Computed values

V2MoSi6 [C222] was studied in r2SCAN, where its resistivity times mean free path along worst axis equals 48.7 ×10⁻¹⁶ Ω m².

LaSc2Co [C2/m] was studied in r2SCAN, where its largest spin moment within a sphere equals 1.03 μB.

Within r2SCAN, Ca2ZnGa3 [Fmmm] is found to have an interband ε2 (0.5 eV) of 59, an interband ε2 (0.75 eV) of 29, an interband ε2 (1 eV) of 12, an interband ε2 (1.25 eV) of 9.5, an interband ε2 (1.5 eV) of 18 and an interband ε2 (2 eV) of 28.

Ru2As3 [C2/m] was studied in r2SCAN, where its colour CIELAB (L*) equals 74, its colour CIELAB (a*) equals 2, its colour CIELAB (b*) equals 2 and its colour CIELAB (C*) equals 3.

Within GW (G₀W₀@r2SCAN), Cu2InGaS4 [I-4] is found to have a quasiparticle weight at valence top of 0.70 and a quasiparticle weight at conduction bottom of 0.78.

pyrite-type PtO2 was studied in r2SCAN, where its mean Bader charge (Pt) equals 1.72 e and its mean Bader charge (O) equals -0.86 e.

Within r2SCAN+U, Sr4Fe3IrO12 [P4/m] is found to have an energy above hull of 0.0 meV/atom, a density of 6.26 g/cm³ and a formation energy with spin-orbit coupling of -2.218 eV/atom.

Within r2SCAN, KAgHfS3 [P21/m] is found to have an electron density of states mass of 1.4 m_e, an effective density of conduction states at 300 K of 4.3e+19 per cm³, a distance to the next conduction band of 0.30 eV, a hole mass of 1.1 m_e, a hole density of states mass of 2.1 m_e and an effective density of valence states at 300 K of 7.4e+19 per cm³.